Calculated properties

Within PBEsol+DMFT, Cu4CoAl5 (P4/mmm, #123) is found to have a maximum long-time d-shell magnetic moment in the paramagnetic phase of 0.303 μ_B, a max. d-shell μ_inst of 1.320 μ_B and a quasi-particle mass in units of the bare band mass of 1.291. Within PBEsol+DMFT, VFe2Pt2 (C2/m) (-2% uniaxial strain along [010]) is found to have a maximum long-time d-shell magnetic moment in the paramagnetic phase of 1.721 μ_B, a max. d-shell μ_inst of 2.362 μ_B and a quasi-particle mass in units of the bare band mass of 2.933. Within PBEsol+DMFT, D019 Fe3Ga is found to have a maximum long-time d-shell magnetic moment in the paramagnetic phase of 1.466 μ_B, a max. d-shell μ_inst of 2.186 μ_B and a quasi-particle mass in units of the bare band mass of 3.742. Within PBEsol+DMFT, CoPdNi (Imm2) (-0.8% biaxial strain in the (001) plane) is found to have a maximum long-time d-shell magnetic moment in the paramagnetic phase of 1.562 μ_B, a max. d-shell μ_inst of 1.859 μ_B and a quasi-particle mass in units of the bare band mass of 3.906.